surface reaction CCHCH$_{2}$CCCH$_{2}$CH$_{2}$CHO* + O* ⟶ CCHCH$_{2}$CCCH$_{2}$CH$_{2}$CO* + OH* on the Ru(0001) slab / r²SCAN+rVV10//rev-vdW-DF2 (remark: not checked against measurements) / reaction energy (each species adsorbed separately): 0.26 eV